Q: What does scalar-relativistic r²SCAN give for the Ar–Au pair (neutral atoms, isolated) (lowest electronic state found, spin-unrestricted)?
A: The net number of unpaired spins (1.3 Å apart) is 1, the net number of unpaired spins (1.4 Å apart) is 1, the net number of unpaired spins (1.5 Å apart) is 1, the net number of unpaired spins (1.6 Å apart) is 1, the net number of unpaired spins (1.8 Å apart) is 1 and the net number of unpaired spins (2 Å apart) is 1.

Task: estimate the scalar-relativistic r²SCAN result for the C–Cs pair (neutral atoms, isolated) (lowest electronic state found, spin-unrestricted).
Answer: net number of unpaired spins (0.15 Å apart) 1, net number of unpaired spins (0.2 Å apart) 1, net number of unpaired spins (0.25 Å apart) 1, net number of unpaired spins (0.3 Å apart) 1, net number of unpaired spins (0.35 Å apart) 1 and net number of unpaired spins (0.4 Å apart) 1

Q: What does scalar-relativistic r²SCAN give for the He–Y pair (neutral atoms, isolated) (lowest electronic state found, spin-unrestricted) (remark: spin-contaminated, so the true ground state's may differ)?
A: The net number of unpaired spins (3 Å apart) is 1, the net number of unpaired spins (3.25 Å apart) is 1 and the net number of unpaired spins (3.5 Å apart) is 1.

Q: What does scalar-relativistic MP2 give for the Sb–Cs pair (neutral atoms, isolated) (lowest electronic state found, spin-unrestricted) (remark: unlike r2SCAN's)?
A: The net number of unpaired spins (0.6 Å apart) is 2 and the net number of unpaired spins (2.6 Å apart) is 0.00.

Task: estimate the scalar-relativistic r²SCAN result for the Ar–Pb pair (neutral atoms, isolated) (lowest electronic state found, spin-unrestricted).
Answer: net number of unpaired spins (0.3 Å apart) 0.00, net number of unpaired spins (0.35 Å apart) 0.00, net number of unpaired spins (0.4 Å apart) 0.00, net number of unpaired spins (0.45 Å apart) 0.00, net number of unpaired spins (0.5 Å apart) 4 and net number of unpaired spins (0.6 Å apart) 4

Q: What does scalar-relativistic PBE0 give for the P–La pair (neutral atoms, isolated) (lowest electronic state found, spin-unrestricted) (remark: unlike r2SCAN's)?
A: The net number of unpaired spins (0.3 Å apart) is 2, the net number of unpaired spins (0.45 Å apart) is 2 and the net number of unpaired spins (1.4 Å apart) is 0.00.

Task: estimate the scalar-relativistic LDA result for the Co–W pair (neutral atoms, isolated) (lowest electronic state found, spin-unrestricted) (remark: unlike r2SCAN's).
Answer: net number of unpaired spins (0.45 Å apart) 1 and net number of unpaired spins (0.7 Å apart) 3

Q: What does scalar-relativistic CCSD(T) give for the Br–Tl pair (neutral atoms, isolated) (lowest electronic state found, spin-unrestricted) (remark: unlike r2SCAN's)?
A: The net number of unpaired spins (0.5 Å apart) is 2, the net number of unpaired spins (0.6 Å apart) is 0.00 and the net number of unpaired spins (0.7 Å apart) is 0.00.

Task: estimate the scalar-relativistic CCSD(T) result for an isolated pair of neutral H and B atoms (lowest electronic state found, spin-unrestricted) (remark: unlike r2SCAN's).
Answer: net number of unpaired spins (0.2 Å apart) 0.00

Q: What does scalar-relativistic Hartree-Fock give for an isolated pair of neutral Zn and Lu atoms (lowest electronic state found, spin-unrestricted) (remark: unlike r2SCAN's)?
A: The net number of unpaired spins (2 Å apart) is 1.

Task: estimate the scalar-relativistic r²SCAN result for an isolated pair of neutral Mo and Re atoms (lowest electronic state found, spin-unrestricted).
Answer: net number of unpaired spins (1 Å apart) 1, net number of unpaired spins (1.1 Å apart) 1, net number of unpaired spins (1.2 Å apart) 1, net number of unpaired spins (1.3 Å apart) 1, net number of unpaired spins (1.4 Å apart) 1 and net number of unpaired spins (1.5 Å apart) 1

Q: What does scalar-relativistic LDA give for the V–Br pair (neutral atoms, isolated) (lowest electronic state found, spin-unrestricted) (remark: unlike r2SCAN's)?
A: The net number of unpaired spins (1.6 Å apart) is 2.

Q: What does scalar-relativistic r²SCAN give for the P–Ba pair (neutral atoms, isolated) (lowest electronic state found, spin-unrestricted)?
A: The net number of unpaired spins (1.4 Å apart) is 1, the net number of unpaired spins (1.5 Å apart) is 1, the net number of unpaired spins (1.6 Å apart) is 1, the net number of unpaired spins (1.8 Å apart) is 1, the net number of unpaired spins (2 Å apart) is 1 and the net number of unpaired spins (2.2 Å apart) is 1.

Q: What does scalar-relativistic r²SCAN give for the Ti–Tl pair (neutral atoms, isolated) (lowest electronic state found, spin-unrestricted)?
A: The net number of unpaired spins (2.4 Å apart) is 5.

Q: What does scalar-relativistic r²SCAN give for the Al–Cu pair (neutral atoms, isolated) (lowest electronic state found, spin-unrestricted)?
A: The net number of unpaired spins (0.5 Å apart) is 2, the net number of unpaired spins (0.6 Å apart) is 2, the net number of unpaired spins (0.7 Å apart) is 4, the net number of unpaired spins (0.9 Å apart) is 2, the net number of unpaired spins (1 Å apart) is 2 and the net number of unpaired spins (1.1 Å apart) is 2.

Q: What does scalar-relativistic MP2 give for the Te–Xe pair (neutral atoms, isolated) (lowest electronic state found, spin-unrestricted) (remark: unlike r2SCAN's)?
A: The net number of unpaired spins (0.9 Å apart) is 2.

Task: estimate the scalar-relativistic MP2 result for an isolated pair of neutral Y and Lu atoms (lowest electronic state found, spin-unrestricted) (remark: unlike r2SCAN's).
Answer: net number of unpaired spins (1.2 Å apart) 0.00, net number of unpaired spins (1.8 Å apart) 0.00 and net number of unpaired spins (2.2 Å apart) 0.00

Q: What does scalar-relativistic Hartree-Fock give for the C–Sr pair (neutral atoms, isolated) (lowest electronic state found, spin-unrestricted) (remark: unlike r2SCAN's)?
A: The net number of unpaired spins (0.4 Å apart) is 2, the net number of unpaired spins (0.45 Å apart) is 2 and the net number of unpaired spins (1.8 Å apart) is 4.

Task: estimate the scalar-relativistic LDA result for the Cr–Te pair (neutral atoms, isolated) (lowest electronic state found, spin-unrestricted) (remark: unlike r2SCAN's).
Answer: net number of unpaired spins (0.3 Å apart) 2, net number of unpaired spins (1.1 Å apart) 2, net number of unpaired spins (1.2 Å apart) 0.00, net number of unpaired spins (1.3 Å apart) 4, net number of unpaired spins (1.4 Å apart) 4 and net number of unpaired spins (1.5 Å apart) 2

Task: estimate the scalar-relativistic Hartree-Fock result for a pair of neutral Si atoms in vacuum (lowest electronic state found, spin-unrestricted) (remark: unlike r2SCAN's).
Answer: net number of unpaired spins (0.125 Å apart) 2

Task: estimate the scalar-relativistic CCSD(T) result for an isolated pair of neutral Xe and Hf atoms (lowest electronic state found, spin-unrestricted) (remark: unlike r2SCAN's).
Answer: net number of unpaired spins (1.3 Å apart) 0.00, net number of unpaired spins (1.4 Å apart) 2, net number of unpaired spins (1.5 Å apart) 2 and net number of unpaired spins (1.6 Å apart) 2

Q: What does scalar-relativistic Hartree-Fock give for an isolated pair of neutral Si and Os atoms (lowest electronic state found, spin-unrestricted) (remark: unlike r2SCAN's)?
A: The net number of unpaired spins (0.4 Å apart) is 2, the net number of unpaired spins (0.9 Å apart) is 2, the net number of unpaired spins (1 Å apart) is 2 and the net number of unpaired spins (1.3 Å apart) is 2.

Task: estimate the scalar-relativistic Hartree-Fock result for the Fe–Bi pair (neutral atoms, isolated) (lowest electronic state found, spin-unrestricted) (remark: unlike r2SCAN's).
Answer: net number of unpaired spins (1 Å apart) 3, net number of unpaired spins (1.3 Å apart) 5, net number of unpaired spins (1.4 Å apart) 5, net number of unpaired spins (1.5 Å apart) 5, net number of unpaired spins (1.6 Å apart) 5 and net number of unpaired spins (1.8 Å apart) 3

Q: What does scalar-relativistic Hartree-Fock give for an isolated pair of neutral Mn and In atoms (lowest electronic state found, spin-unrestricted) (remark: unlike r2SCAN's)?
A: The net number of unpaired spins (2.2 Å apart) is 8.